Computed values

AlIn₃Mo₂Sc (Cm) by DFT-HSE06 (remark: doubtful: it includes the strain energy of another functional's geometry) => E − E(Fmm2 ordering) 0.563 meV atom⁻¹
W3Ti2Si2C7 (R3m), +2% uniaxial strain along [0001] by DFT-r2SCAN => D(E) averaged from about 0.4 eV below to about 0.4 eV above EF 0.385 states/eV per atom, E_strain 4.383 meV atom⁻¹, uniaxial stress σ (positive in tension) 5.572 GPa
BiNbO₆Sr₂ (C2/m), on the lattice of Ba2BiNbO6 by DFT-r2SCAN => calculated direct band gap 2.563 eV
Ge₂O₆PbSr (Fm-3m), -1.5% uniaxial strain along [111] by DFT-HSE06 => cell volume per atom 11.0 Å³ per atom